First-principles data

compound	space group	case	functional	result
trigonal Hg2Pd3VSe6	P-3m1	double counting: fixed, kelvin: 600	PBEsol+DMFT at 600 K with a fixed double counting, paramagnetic	DMFT gap in the paramagnetic phase 0.0 eV; DMFT mass enhancement 3.2; electronic specific heat coefficient γ per formula unit from dynamical mean-field theory 59.5 mJ/(mol K²); largest PM-state long-lived site magnetic moment along one axis calculated with DMFT 2.0 Bohr magnetons; maximum instantaneous local moment along a single axis (DMFT) 2.43 Bohr magnetons
hexagonal TaMnGe	P-62m	double counting: fixed, kelvin: 600	PBEsol+DMFT at 600 K with a fixed double counting, paramagnetic	DMFT gap in the paramagnetic phase 0.0 eV; DMFT mass enhancement 3.9; electronic specific heat coefficient γ per formula unit from dynamical mean-field theory 28.8 mJ/(mol K²); largest PM-state long-lived site magnetic moment along one axis calculated with DMFT 1.8 Bohr magnetons; maximum instantaneous local moment along a single axis (DMFT) 2.56 Bohr magnetons
CoNi14In7	C2/m	double counting: fixed, kelvin: 600	PBEsol+DMFT at 600 K with a fixed double counting, paramagnetic	DMFT gap in the paramagnetic phase 0.0 eV; DMFT mass enhancement 2.1; electronic specific heat coefficient γ per formula unit from dynamical mean-field theory 123.4 mJ/(mol K²); largest PM-state long-lived site magnetic moment along one axis calculated with DMFT 1.1 Bohr magnetons; maximum instantaneous local moment along a single axis (DMFT) 1.63 Bohr magnetons
Ni2In-type MnPtGa	-	double counting: fixed, kelvin: 600	PBEsol+DMFT at 600 K with a fixed double counting, paramagnetic	DMFT gap in the paramagnetic phase 0.0 eV; largest PM-state long-lived site magnetic moment along one axis calculated with DMFT 3.7 Bohr magnetons; maximum instantaneous local moment along a single axis (DMFT) 3.85 Bohr magnetons